Computed values

Q: What does DFT-r2SCAN give for TaVPd4 in C2/m?
A: The V NQCC (absolute value) is 2.90 MHz and the highest V NQR frequency is 0.613 MHz.

Q: What does DFT-r2SCAN give for BaNi2Ge2 in C2/m?
A: The Ni NQCC (absolute value) is 11.7 MHz, the highest Ni NQR frequency is 5.94 MHz, the principal component of the electric field gradient at the germanium site is 10.0 ×10²¹ V/m², the germanium electric field gradient (EFG) asymmetry parameter is 0.44, the Ge NQCC (absolute value) is 47.6 MHz and the highest Ge NQR frequency is 7.81 MHz.

Q: What does r2SCAN+rVV10 give for Cs₂S₂ (dicesium disulfide) in No. 92?
A: The S NQCC (absolute value) is 45.8 MHz and the highest S NQR frequency is 22.9 MHz.

Q: What does r2SCAN+rVV10 give for InScRbTe₃ in No. 11?
A: The Sc NQCC (absolute value) is 5.90 MHz, the highest Sc NQR frequency is 1.24 MHz, the principal component of the electric field gradient at the indium site is 3.06 ×10²¹ V/m², the indium electric field gradient (EFG) asymmetry parameter is 0.60, the In NQCC (absolute value) is 57.1 MHz and the highest In NQR frequency is 9.23 MHz.

Q: What does DFT-r2SCAN give for NbTaMgO₆ in No. 18?
A: The Nb NQCC (absolute value) is 55.7 MHz and the highest Nb NQR frequency is 9.20 MHz.

Task: estimate the DFT-r2SCAN result for Li2PuN2 in P-3m1.
Answer: N NQCC (absolute value) 0.211 MHz and highest N NQR frequency 0.189 MHz

Task: estimate the r2SCAN+U result for Zn₂CuF₆ in No. 58.
Answer: Zn NQCC (absolute value) 3.49 MHz and highest Zn NQR frequency 1.01 MHz